Simulation summary

With rev-vdW-DF2//r2SCAN+rVV10, we obtain for the reaction Al(NH3)* + NH3(g) → Al(NH3)2* at a top Al atom (originally bonded to 6 F) on α-AlF3(01-12) at its sixfold site (1.92 nm² cell) (remark: not checked against measurements; a state may be metastable) a reaction energy of the ligand's uptake of -0.12 eV.